At the DD-RSH-CAM with spin-orbit coupling level, Mg$_4$ZrS$_5$ (P6$_3$/mmc) shows a calculated DD-RSH-CAM minimum direct gap minus fundamental gap of 0.83 eV.